Simulation summary

formula & space group & case & theory & remark & result \\
\hline
dehydrated a-SiO2 surface carrying free OH groups (1.4 per nm²) alongside strained, exposed Si atoms & - & Mo atom (in C6H18MoN3; bonded to 3 N, and to 3 O of the surface) of reacted Mo(NMe2)4 (split into C6H18MoN3 (on O) and C2H6N (on Si)), surface coverage 0.69 nm⁻² & r²SCAN+rVV10 & one small patch, and a learned potential made the glass; the surface is metastable, as it has a lower form; other products may be lower & shortest bond length Mo-N 1.93 Å; longest bond length Mo-N 1.97 Å; shortest bond length Mo-O (to the surface) 2.15 Å; longest bond length Mo-O (to the surface) 2.52 Å; height above the adsorbate-free surface's top heavy atom 0.9 Å \\
amorphous InGaZnO4 cooled from the melt at 3 K/ps & - & In atom (neighbours O at 2.12, 2.13, 2.14, 2.15, 2.27 and 2.32 Å; nearest metal Ga at 3.18 Å; 4.86 Å from the defect) at an O vacancy (charge +1; the missing O was bonded to 2 In and 1 Zn; nearest metals Zn at 1.9 Å, In at 2.0 Å, In at 2.0 Å, Ga at 3.3 Å and Zn at 3.6 Å) & HSE06 on r²SCAN geometries & not checked against measurements; a learned potential made the glass; this method's Ga and In couplings were 30 to 70% too small in two measured radicals; the isotropic part lacks core polarization; this form is never the stable one in HSE06 & isotropic ¹¹⁵In hyperfine coupling 134 MHz; principal ¹¹⁵In hyperfine value (smallest in size) 128 MHz; principal ¹¹⁵In hyperfine value (middle in size) 129 MHz; principal ¹¹⁵In hyperfine value (largest in size) 144 MHz \\
β-Si3N4(0001) terminated with 6.0 NH2 and 6.0 NH groups per nm² & - & reaction N-H* + SiMe3Cl → N-SiMe2Cl* + CH4 (first ligand exchange), 1.50 nm² simulation cell & transition-state theory on ωB97M-V//r²SCAN+rVV10 & r2SCAN+rVV10 missed its lab check on barriers; a higher saddle may lie on the way & log10 of the rate of crossing the barrier in s⁻¹ (from the gas at 1 Torr, per free site, 100 °C) -25.8; log10 of the rate of crossing the barrier in s⁻¹ (from the gas at 1 Torr, per free site, 200 °C) -20.5; log10 of the rate of crossing the barrier in s⁻¹ (from the gas at 1 Torr, per free site, 300 °C) -17.0; log10 of the rate of crossing the barrier in s⁻¹ (from the gas at 1 Torr, per free site, 400 °C) -14.5; log10 of the rate constant of crossing the barrier in s⁻¹ (from the adsorbed state, 100 °C) -19.8; log10 of the rate constant of crossing the barrier in s⁻¹ (from the adsorbed state, 200 °C) -13.3 \\
acetylacetone (enol) adsorbed on Si(100)-(2×1), with one OH and one H on each dimer, and every OH on the same side of the row & - & molecular adsorption, coverage 0.85 nm⁻² & CCSD(T)-corrected RPA+rSE//r²SCAN+rVV10 & not checked against measurements; at best metastable, as a reacted form is lower in r2SCAN+rVV10 & adsorption energy (negative if bound) -0.68 eV \\
monoclinic HfO2 & P21/c & Ru on Hf's site, charge +2, spin 1, about C1 symmetry, nucleus: O with 1 Ru at 2.03 Å and 3 Hf at 2.22 to 2.35 Å, 2.03 Å from the atom with the most spin & PBEsol on HSE06 geometries & - & isotropic ¹⁷O hyperfine coupling a -3.45 MHz; axial ¹⁷O hyperfine coupling b (A∥ = a + 2b) 4.75 MHz; quadrupole coupling eQVzz/h of ¹⁷O -5.24 MHz; net spin on the atom (in its Voronoi cell) 0.100 electrons \\